DFT results

Formula & Space group & System & Functional & Remark & Result & expt. \\
\hline
AgCeSb2 & P4/nmm, no. 129 & - & r2SCAN & doubtful & D(E) averaged from about 0.2 eV below to about 0.2 eV above EF 1.048 states/eV per atom; spin polarization near EF 82.68 % & - \\
NdGeSi & Imma, no. 74 & (001)-plane biaxial strain: -4.5% & r2SCAN & doubtful & D(E) averaged from about 0.2 eV below to about 0.2 eV above EF 0.670 states/eV per atom; spin polarization near EF 41.61 % & - \\
ZnNaO4 & P2/m, no. 10 & -0.75% strain applied along the [010] axis & PBEsol & - & D(E) averaged from about 0.2 eV below to about 0.2 eV above EF 0.727 states/eV per atom; energy difference ΔE with respect to the unstrained lattice 0.119 meV per atom; uniaxial normal stress (compression negative) -0.556 GPa & - \\
AuScGe & P63mc, no. 186 & - & PBEsol & doubtful & D(E) averaged from about 0.2 eV below to about 0.2 eV above EF 0.182 states/eV per atom & - \\
MoHfN2 & P-3m1, no. 164 & (0001)-plane biaxial strain: +1% & LDA & doubtful & D(E) averaged from about 0.2 eV below to about 0.2 eV above EF 0.284 states/eV per atom & - \\
CsCl-type HgMn & Pm-3m, no. 221 & - & PBEsol & not the ground state & D(E) averaged from about 0.2 eV below to about 0.2 eV above EF 0.926 states/eV per atom; mean Fermi speed 3.718 10⁵ m/s; spin polarization near EF -63.05 %; max. atomic spin moment ms 3.634 μB & ordered moment 3.9 μB (for Mn, neutron diffraction) \\
NiFeBP & Pm, no. 6 & 2 GPa & PBE & - & D(E) averaged from about 0.2 eV below to about 0.2 eV above EF 0.559 states/eV per atom & - \\
K & Im-3m & - & vdW-DF & - & D(E) averaged from about 0.2 eV below to about 0.2 eV above EF 0.665 states/eV per atom; mean Fermi speed 8.956 10⁵ m/s; Hill shear modulus 2.65 GPa; aggregate Young's modulus Y (VRH) 7.02 GPa; elastic stiffness c11 8.50 GPa; elastic stiffness c12 5.72 GPa & shear modulus 1.3 GPa (bcc), Young's modulus 3.53 GPa (bcc, 90 K), C11 3.69 GPa (bcc, single crystal), C12 3.3 GPa (single crystal) \\
NiAs-type CrTe & P63/mmc & +2% biaxial strain in the (0001) plane, other dimensions held & PBE & not the ground state & D(E) averaged from about 0.2 eV below to about 0.2 eV above EF 1.252 states/eV per atom; mean Fermi speed 2.940 10⁵ m/s; max. atomic spin moment ms 3.450 μB; energy difference ΔE with respect to the unstrained lattice 6.129 meV per atom; mean biaxial stress (tension positive) 2.193 GPa & unstrained CrTe (NiAs type, P63/mmc): ordered moment 2.45 μB (for Cr) \\
Ni3TaGeSi3 & Pm, no. 6 & +1.5% biaxial strain parallel to (001), zero out-of-plane strain & revTPSS & - & D(E) averaged from about 0.2 eV below to about 0.2 eV above EF 0.423 states/eV per atom; energy difference ΔE with respect to the unstrained lattice 5.161 meV per atom; mean biaxial stress (tension positive) 5.359 GPa & - \\
PtCoRuSi6 & Imm2, no. 44 & - & PBEsol & - & D(E) averaged from about 0.2 eV below to about 0.2 eV above EF 0.370 states/eV per atom & - \\
SbAs & R3m, no. 160 & - & PBEsol & doubtful & D(E) averaged from about 0.2 eV below to about 0.2 eV above EF 0.072 states/eV per atom & - \\